DFT results

| crystal | case | method | remark | result |
|---|---|---|---|---|
| OH-functionalized amorphous SiO2 at 4.1 OH/nm² | etch step (*O)SiF3 + CF4(g) → *OCF3 + SiF4(g) (CF4 breaking the last Si-O back bond; once the site has reacted with 2 HF), surface Si with pre-reaction bonds to F of 1.56, 1.57 and 1.57 Å and to O of 1.60 Å, of which the 1.60 Å one breaks, lateral cell area 1.45 nm² | r²SCAN+rVV10 | one patch of a glass that a learned potential made; one site of one small amorphous model; the surface is metastable, as it has a lower form | pre-reaction highest occupied energy level of the slab with respect to vacuum -8.19 eV; slab conduction band minimum (CBM) including surface states, relative to vacuum, before reaction -1.76 eV; change in outward dipole moment per cell from the initial surface to the transition state 0.12 e Å |
| Si(111), with one H on each top Si atom | etch step (*Si)3SiBr + HBr(g) → (*Si)2SiBr2 + *SiH (HBr breaking the Si-Si back bond), 1.15 nm² cell | r²SCAN+rVV10 | its k-points omit Γ, so the gap may be too wide | pre-reaction highest occupied energy level of the slab with respect to vacuum -5.25 eV; slab conduction band minimum (CBM) including surface states, relative to vacuum, before reaction -3.82 eV |